DFT results

r²SCAN predicts that MnFe4 (I4/m) has an ε′(633 nm) of -0.95 and an absorptive part ε_2 of the complex permittivity for 633 nm light of 16. r²SCAN gives Sc5Au (C2/m) a product of resistivity and electron mean free path along the least favourable axis of 37.2 ×10⁻¹⁶ Ω m² and a degree of transport spin polarisation of -20 %. HSE06 gives SrFeSi (P4/nmm) a computed energy gap of 0.00 eV. r²SCAN predicts that La2YMg3Ir2Pt (Amm2) has a product of resistivity and electron mean free path along the least favourable axis of 35.2 ×10⁻¹⁶ Ω m². r2SCAN+U predicts that SrPu(BO3)2 (R-3) has a local magnetic moment on Pu of 3.60 μB. r2SCAN+rVV10 gives CaZrSe3 (Pnma) a m_e* of 0.56 m₀. r2SCAN+rVV10 predicts that Rb4Ac3PuTe8 (R-3m) has a 4p orbital population per Rb atom (occupied states) of 6.0, a centroid of the occupied Rb 4p PDOS (E_VBM = 0) of -10.99 eV, a 6d orbital population per Ac atom (occupied states) of 1.8, a 5f orbital population per Ac atom (occupied states) of 0.4, a centroid of the occupied Ac 5f PDOS (E_VBM = 0) of -2.21 eV and a 6d orbital population per Pu atom (occupied states) of 2.0. r2SCAN+rVV10 gives Y6BiAs3Se2 (C2/m) an average Y Bader charge of 1.77 e, an average Bi Bader charge of -1.69 e, an average As Bader charge of -1.95 e and an average Se Bader charge of -1.53 e.